Computed values

Tb3CuAl3Ge2 (P-62m, no. 189) | r2SCAN | cell volume per atom: 19.7 Å³ per atom
Mg3PN (Pm-3m, no. 221) | r2SCAN | n(P 3p) per atom summed over filled states: 5.0 | P 3p-band center vs. VBM (occupied states): -1.99 eV | n(N 2p) per atom summed over filled states: 5.1 | N 2p-band center vs. VBM (occupied states): -2.99 eV
K3La(BO3)2 (Pnnm, no. 58) | r2SCAN | n(K 3p) per atom summed over filled states: 6.0 | K 3p-band center vs. VBM (occupied states): -12.61 eV | n(La 5d) per atom summed over filled states: 1.2 | La 5d-band center vs. VBM (occupied states): -3.11 eV | n(La 4f) per atom summed over filled states: 0.2 | La 4f-band center vs. VBM (occupied states): -2.10 eV
C2S7Cl6 (P-1, no. 2) | r²SCAN+rVV10 shifted to the HSE06 gap | photon energy at which the direct absorption coefficient reaches 1 μm⁻¹: 3.99 eV | calculated absorption onset relative to the band gap: 0.11 eV | photon energy at which the direct absorption coefficient reaches 10 μm⁻¹: 4.12 eV | coefficient of direct absorption for 589 nm light: 0.00 per μm | ideal solar cell efficiency for a 0.5 μm thick absorber with direct absorption only: 0.0 %
CaLaPd4In2 (P-6m2, no. 187) | r2SCAN | elastic tensor component C11: 140 GPa | elastic tensor component C12: 75.8 GPa | elastic tensor component C13: 49.4 GPa | elastic tensor component C33: 94.1 GPa | elastic tensor component C44: 26.0 GPa
Laves phase Ti2Ni3Si | r2SCAN | closest Ni–Si contact distance: 2.34 Å | closest Ti–Ni contact distance: 2.70 Å
FeCuAl2 (P4/mmm, no. 123) | r2SCAN | Fe-site V_zz: -1.43 ×10²¹ V/m² | EFG asymmetry parameter η at the Fe site: 0.00 | Cu-site V_zz: 2.47 ×10²¹ V/m² | EFG asymmetry parameter η at the Cu site: 0.00 | Cu NQCC (absolute value): 13.2 MHz | maximum copper nuclear quadrupole resonance (NQR) frequency: 6.58 MHz
C3H16Cd2N2O14S3 (P-1, no. 2) | r²SCAN+rVV10 | conduction-band mass along the layers: 0.64 m₀ | electron density-of-states effective mass: 0.82 m₀ | conduction-band effective DOS at 300 K: 1.9e+19 cm⁻³ | splitting between the lowest and second-lowest conduction bands: 1.04 eV | hole mass: 12 m₀ | effective hole mass in the layer plane: 8.6 m₀
Ga2Se2S (Cc, no. 9) | HSE06 | calculated lowest direct bandgap: 2.15 eV | bandgap calculated with spin–orbit coupling (SOC): 2.14 eV
Mg6In5Sn (Immm, no. 71) | r2SCAN | unscreened plasma frequency: 8.20 eV | v_F,rms: 12.7 ×10⁵ m/s | ρ_0λ product: 9.77 ×10⁻¹⁶ Ω m² | minimum plasma energy ħω_p: 7.50 eV | maximum plasma frequency: 8.56 eV | electrical resistivity times electron mean free path (ρ·λ) for transport along the best axis: 9.10 ×10⁻¹⁶ Ω m²
Ta2Se3 (C2/m) | r2SCAN | net magnetization: 0.03 μ_B/atom
CaCu2Al (R-3m, no. 166) | r2SCAN | cell volume per atom: 19.3 Å³ per atom